crystal & symmetry & system & theory & remark & surface energy [J/m²] \\
\hline
Al₂CaTe₄ & P4/nbm, no. 125 & (100) surface plane, 8.0 Å film & r²SCAN+D4 & doubtful: it includes the strain energy of another functional's geometry & 0.24 \\